First-principles data

1. gaseous MoBr2(CO), name: dibromo(carbonyl)molybdenum: PBE0-D3(BJ)//ωB97X-D3(BJ) (remark: not checked against measurements) vertical ionisation energy (VIE) 8.45 eV, first adiabatic ionization energy 8.07 eV, vertical EA 2.21 eV, EA_ad 2.53 eV, VDE of the anion 2.78 eV